First-principles data

formula	symmetry	system	functional	remark	result
gaseous Sn(SiCl3)Cl	-	-	ωB97X-D3(BJ)	-	electric dipole magnitude 3.10 D
elementary step BH3* + F* ⟶ BH2* + HF* on F-precovered Ru(0001) at 11.8 F per nm²	-	1.02 nm² cell	r2SCAN+rVV10//rev-vdW-DF2	the same calculation in rev-vdW-DF2 missed its lab check on clean surfaces' barriers; an adsorbed state may be short-lived; only an estimate, as no saddle converged	activation barrier for the back reaction starting from separately adsorbed products 2.00 eV
F-terminated Si0.5Ge0.5(100)-(2×1) with one F per dimer atom	-	etch step H(g) → H (on the site's neighbour Ge), with the surface's Ge-Ge parted (the first reaction of H• near the Si-Ge back bond of (*Ge)(*GeF)(*Si)SiF), near the site: one Ge that starts bonded to Si at 2.39, Ge at 2.44, Ge at 2.44 and Ge at 2.45 Å, 1.22 nm² cell	r2SCAN+rVV10	one random arrangement of the alloy	ΔZPE of reaction, from isolated reactants to product 0.18 eV
bare Si(111), with adatoms and rest atoms (2×2)	-	C atom (bonded to 2 C and O) of intact adsorbed acetylacetone (enol), coverage 0.65 per nm²	HSE06 ΔSCF on r2SCAN+rVV10 geometries	not checked against measurements; the real surface's full reconstruction is left out; at best metastable, as a reacted form is lower; less sure, as electrons probably drifted into a level that the hole pulls down	ΔEb(C 1s) relative to the C site in an isolated Hacac molecule bonded to O and 2 C (non-H neighbors at 1.31, 1.38 and 1.49 Å) -2.26 eV
migration of Mg along a Σ3 [1-10](112) symmetric tilt grain boundary in fcc-Rh	-	-	r²SCAN	this method missed its lab check	migration barrier of the Mg_Rh–V_Rh complex in the [1-10] direction 1.36 eV; migration barrier of the Mg_Rh–V_Rh complex in the [11-1] direction 1.49 eV; Em of the Mg interstitial/interstitialcy along [1-10] 0.68 eV; Em of the Mg interstitial/interstitialcy along [11-1] 0.68 eV
amorphous In-Ga-O with In:Ga = 1:1	-	O atom (bonded to 1 In and 3 Ga; 3.52 Å from the defect) at interstitial H (charge -1; as a hydroxyl; nearest metals Ga at 2.4 Å, In at 2.7 Å, In at 2.8 Å, Ga at 3.0 Å and Ga at 3.1 Å)	r²SCAN	not checked against measurements; a learned potential made the glass; it may ionize in a larger cell; metals trap two of the electrons, and in HSE06 such forms are almost never as stable as charge +1; without the cell's charged background, about 0.2 eV higher per unit of positive charge; with the core hole its sign may differ	initial-state contribution to the O 1s binding energy shift from the average over O atoms in the defect-free film 0.38 eV; initial-state ΔBE(O 1s) vs. the same atom without the defect -0.02 eV
amorphous InGaZnO4 with 6.9 OH groups/nm²	-	N atom (in C6H19N3OTa; bonded to 2 C and Ta; one of 2 alike) of the adsorbed product of the step O-Ta(NMe2)4* + H2O → O-Ta(NMe2)3(OH)* + HNMe2 (earlier: Ta(NMe2)5 binds at O-H and loses NMe2 as HNMe2), coverage 0.86 per nm²	r2SCAN on r2SCAN+rVV10 geometries	one small patch, and a learned potential made the glass; the surface is metastable, as it has a lower form; the product may have lower forms	Bader charge on N in the ground state -1.25 e; Bader charge on core-ionised N, counting the hole's positive charge -1.18 e; number of electrons gained by the adsorbate on core-hole formation from Bader analysis, which overestimates the charge transfer 0.18; initial-state ΔBE(N 1s) range across like atoms (max − min) 0.10 eV
atomic H coadsorbed with acetylacetonate on Mo(110) (acac preadsorbed at 2.3 per nm²)	-	1.75 nm² cell, acac: acetylacetonate	RPBE//rev-vdW-DF2	the same calculation in rev-vdW-DF2 missed its lab check on clean surfaces; the layer has a lower arrangement that the search missed; the clean surface's cell may differ in width	shift in adsorption energy vs. the clean surface (positive if weaker) 0.17 eV
pseudomorphic Al0.25Ga0.75N layer on a GaN(0001) substrate	-	N atom (bonded to 1 H at 1.00 Å and 3 Ga at 1.96 Å; bonded to the added H; 3.9 Å into the GaN from the interface at the Ga face (0001) of GaN) at interstitial H (charge +1; 5.0 Å into the GaN from the interface at the Ga face (0001) of GaN) in a stack	r2SCAN ΔSCF on HSE06 geometries	atoms' shifts narrowly missed their lab check; one small model of the interface; the alloy is an ordered stand-in	N 1s core-level shift relative to the mean binding energy inside defect-free GaN 1.28 eV
amorphous 1:3:2 indium-gallium-zinc oxide	-	O atom (neighbours Ga at 1.83 Å (which has 4 O), Zn at 2.03 Å (5 O), In at 2.14 Å (5 O)), defect-free, quenched sample 6, 1 eV broadening, energy scale calibrated to ZnO's measured peak	LAK with a full core hole on r2SCAN geometries	not checked against measurements; a learned potential made the glass	O K-edge absorption intensity at the top of peak 1 of 3 (as a cross section) 0.91 Mb; σ_abs at O K-edge peak 2 of 3 0.80 Mb; O K-edge NEXAFS cross section at the 3rd of 3 maxima 0.60 Mb
cubic yttria	-	Ca(Y), charge 0, spin 1/2, on the Y site with 6 O at a mean 2.28 Å, about C1 symmetry, nucleus: O with 4 Y at 2.22 to 2.37 Å, 2.99 Å from the atom with the most spin	HSE06	a lower, rearranged state exists	smallest-magnitude principal value of the ¹⁷O hyperfine tensor 0.21 MHz; principal component of A(¹⁷O) with the second-largest magnitude 0.39 MHz; ¹⁷O principal hyperfine coupling constant (largest in magnitude) -19.3 MHz; core contribution to the ¹⁷O Fermi contact term 5.42 MHz
Co (cobalt)	No. 225	substitutional-interstitial Mn-C pair (Mn on the Co site), 108-site supercell, 3.06 Å apart, sharing 3 host neighbours, C beside 6 Co	r²SCAN	not checked against measurements; r2SCAN overstates cobalt's moment	binding energy (positive for attraction) 0.119 eV
W(110)/wz-Zn0.67Mg0.33O(0001)/W(110) heterostructure under short-circuit conditions	-	8 cation planes thick, ordered alloy with zigzag chains of the rarer cation, bcc W strained to fit the film, single domain, at the interface that the polarization points toward	r2SCAN+rVV10	not checked against measurements; the electrode is strained by up to 5.7%; an interface reacted; the film reconstructed here	area-normalised count of contacts from film magnesium to electrode tungsten 9.8 per nm²; shortest contact distance between film Mg and electrode W atoms 2.96 Å; average Mg(film)–W(electrode) bond length 3.34 Å
rutile SnO2(110) bearing terminal and bridging OH at 4.7 and 4.7 nm⁻² respectively	-	C atom (in CH4GaO; bonded to 3 H and Ga) of the adsorbed product of the step O-GaMe2* + H2O → O-GaMe(OH)* + CH4 (earlier: GaMe3 binds at O-H and loses Me as CH4), coverage 0.78 per nm²	HSE06 ΔSCF on r2SCAN+rVV10 geometries	its lab check passed, but had no case like this; the product may have lower forms	EB(C 1s) (adsorbate-free surface E_vac = 0, calibrated to one experimental line) 289.38 eV
GaN(0001) with NH2 on three of every four top Ga atoms and NH3 on the fourth, with adsorbed CO2	-	coverage 0.95 per nm², reacted: CH2NO2 (with NH2 from the surface, on Ga)	RPBE-D3//r2SCAN+rVV10	not checked against measurements; the slab has an unscreened polarization field; other products may be lower	energy change on reactive adsorption of the gas-phase molecule (negative if exothermic) -0.37 eV
a single Cl adatom on bare CoSi2(111), ending in a Si-Co-Si trilayer	-	-	r2SCAN+rVV10	-	distance to the closest Co atom at the transition state for the easiest surface hop 2.29 Å; hTS of the easiest hop (zero at the clean surface's outermost atom) 1.68 Å; Bader charge at the saddle point for the most favorable hop -0.54 e; absolute Hirshfeld spin moment of the adatom at the saddle point of the easiest hop 0.00 Bohr magnetons
a-Ga2O3	-	O atom (bonded to 3 Ga; 2.70 Å from the defect) at interstitial H (charge +1; as a hydroxyl; nearest metals Ga at 2.4 Å, Ga at 2.5 Å, Ga at 2.5 Å, Ga at 2.6 Å and Ga at 3.0 Å)	r²SCAN	not checked against measurements; a learned potential made the glass; without the cell's charged background, about 0.2 eV higher per unit of positive charge; with the core hole its sign may differ	initial-state contribution to the O 1s binding energy shift from the average over O atoms in the defect-free film 0.34 eV; initial-state ΔBE(O 1s) vs. the same atom without the defect 0.15 eV
(101) surface of α-cristobalite SiO2 with 4.9 Q³ silanols/nm²	-	band of the O-H stretch of hydrogen-bonded OH bonded to Hf (one mode per cell) at the reacting site before the step O-Hf(C5H5)(NMe2)(OH)* + H2O → O-Hf(C5H5)(OH)2* + HNMe2 (earlier: HfCp(NMe2)3 binds at O-H and loses NMe2 as HNMe2, then H2O replaces the grafted group's NMe2 with OH, releasing HNMe2), 1.6 nm² cell	PBEsol	such values missed their lab check in r2SCAN+rVV10	band position (harmonic approximation) 3440 cm⁻¹
Si-substituted AlSb (F-43m, Sb-site dopant fraction 6.25%, dopant concentration 1.1×10²¹ cm⁻³)	-	periodic array of neutral dopants, at the undoped r2SCAN+rVV10 lattice, no spin-orbit coupling	TASK on r2SCAN geometries	the same calculation in HSE06 missed its lab check	theoretical doping-induced band gap change between the host-like band edges -0.061 eV
Al(dmap)(CH3) adsorbed on Al/Ni-terminated NiAl(110) precovered with 3.2 Al(CH3) per nm²	-	0.94 nm² cell, dmap: 1-dimethylamino-2-propoxide	rev-vdW-DF2	-	net charge of the adsorbed species by Bader analysis 0.28 e; ΔWF on adsorption -1.05 eV; wavenumber of the stiffest harmonic adsorbate mode 3077 cm⁻¹
reaction IrCp(CO)2* → Ir(cyclo[CCHCHCHCH])(CO)2* + H* on Ir(111) precovered with 5.6 NH per nm²	-	1.61 nm² cell	rev-vdW-DF2	this method missed its lab check on clean surfaces' barriers; the layer has a lower arrangement that the search missed; counts from the reactant's rearranged layer; the top may be too high, as its layer is in a higher form than the reactant's; the search may have missed a lower arrangement of the layer	transition-state energy relative to the gas-phase reactant -1.07 eV
intermediate in the gas-phase ligand-exchange reaction Mo(CH3)2Cl2 + Al(CH3)3 → Mo(CH3)3Cl + Al(CH3)2Cl	-	triplet, with both the old and the new bonds	ωB97M-V//ωB97X-D3(BJ)	not checked against measurements	H_rel (298 K, separated reactants as zero) -76.7 kJ mol⁻¹
NiSi	Pnma	I migration by the interstitial mechanism, at rest I takes a site of Si and pushes that atom out	PBEsol on rescaled r2SCAN geometries	not checked against measurements; the lowest interstitial has a host atom off its site, which may take a high barrier to reach; the small cell strains the interstitial, raising its energy; the small cell strains the saddle, raising its energy	activation barrier for 3D migration neglecting zero-point vibrational energy 2.34 eV; energy barrier to diffusion in 3D with zero-point vibrational energy from r2SCAN 2.33 eV
organosilicate glass (SiCOH) with one methyl group to three Si (modelled as Si30C10O55H30)	-	reaction Si-O + H2S → Si-SH + H-O of one molecule with one Si-O bond, at one 1.62 Å bond picked for a low transition state, with the attacked Si bonded to 4 O, and the leaving O to 2 Si at an angle of 122° to the bond	PBE0-D3(BJ) on r2SCAN+rVV10 geometries	barely checked against measurements; the glass is a bond-switching model; probably about 0.2 eV too low, to judge by coupled cluster on molecules	TS energy (relative to the isolated molecule and bare glass) 1.12 eV; Ea (from the molecule's lowest state next to the bond) 1.60 eV